Computed values

[r2SCAN molecular dynamics] HfO2, recoiling O atom, monoclinic baddeleyite structure, axes a < b < c, β = 99°, bonded to 4 Hf, 192-atom cell at 0 K, kicked about 3° off [001], 50° from pointing at a bonded neighbour, on a line that passes 0.2 Å from the O atom 2.6 Å ahead, one trajectory after a recoil of 20.6 eV (remark: may be off, as a trajectory didn't conserve energy well): distance of the struck atom from its site (at 27.36 fs) = 2.39 Å, distance of the struck atom from its site (at 41.97 fs) = 2.53 Å, distance of the struck atom from its site (at 62.26 fs) = 2.37 Å, distance of the struck atom from its site (at 95.95 fs) = 2.37 Å, distance of the struck atom from its site (at 140.44 fs) = 2.40 Å, distance of the struck atom from its site (at 209.15 fs) = 2.22 Å
[r2SCAN+rVV10] HBr adsorbed on bare Al(111), coverage 0.91 per nm², intact (remark: at best metastable, as a reacted form is lower in r2SCAN+rVV10): shortest nonbonded distance from adsorbate H to surface Al = 2.79 Å, largest change in Br-H bond length on adsorption = 0.034 Å
[LAK on r2SCAN geometries] amorphous InGaZnO_x (In/Ga/Zn molar ratio 4/1/1), O atom (bonded to 2 In and 2 Zn; to 2 In, 1 Ga and 1 Zn without the defect; 3.09 Å from the defect) at interstitial H (charge -1; as H on metal; nearest metals In at 1.8 Å, In at 2.5 Å, In at 2.9 Å, Zn at 3.3 Å and Zn at 3.5 Å) (remark: such values missed their lab check; a learned potential made the glass; usually not the lowest form at this charge; includes a lasting rearrangement of the glass): quadrupole coupling C_Q of ¹⁷O = -2.52 MHz
[r²SCAN] wurtzite-structure Al₀.₇₅Sc₀.₂₅N containing 2.08 at.% zinc and 2.08 at.% silicon relative to total cations, stress-free, one quasi-random Al34Sc12SiZnN48 cell, uniform polarization reversal through the layered hexagonal structure (remark: the same calculation in r2SCAN+rVV10 missed its lab check; real films switch at far lower fields): intrinsic coercive field from the path's steepest slope (forward) = 19.1 MV/cm, intrinsic coercive field from the path's steepest slope (backward) = 18.2 MV/cm
[rev-vdW-DF2] Ge(100)-(2×1), with one OH and one H on each dimer, and every OH on the same side of the row, band of the umbrella of CH3 bonded to C (mixed with the wag of CH2 bonded to C and N; 3 modes per cell) at the reacting site after the step O-H* + Hf(NEtMe)4 → O-Hf(NEtMe)3* + HNEtMe, 1.3 nm² cell (remark: not checked against measurements; the product may have lower forms): infrared intensity (per cell, field normal to the surface) = 3.9 km/mol
[RPBE] hcp Ru(10-10) on both sides of 6.9 N atoms per nm², listed from the bottom up, close-packed rows parallel (remark: the same calculation in r2SCAN missed its lab check; an idealized interface): work of separation (at the weakest cut) = 2.87 J/m²
[r2SCAN+rVV10] one Ag atom on a free-standing 1H-MoS₂ sheet with a MoS3 vacancy complex cut from the top side, three S neighbours of the missing Mo being absent, at the transition state for passing through: height above the sheet's mid-plane = -1.19 Å, Bader charge of Ag = 0.25 e, Hirshfeld moment of Ag = 0.07 μB, net spin moment = 1 μB, shortest Ag-S distance = 2.42 Å, shortest Ag-Mo distance = 2.77 Å
[r2SCAN+rVV10] polar orthorhombic (Pca21) HfO2 with Ca on 6.25% of the cation sites and compensating vacancies on 3.12% of the O sites, (001) film at -2% biaxial strain, one quasi-random Hf30Ca2O62 cell, single domain, axis 1 the long one and 3 along the polarization as counted from fluorite: clamped-ion piezoelectric constant e33 = 0.57 C/m², internal-strain part of the piezoelectric constant e33 = -1.28 C/m², clamped-ion elastic constant C33 = 453 GPa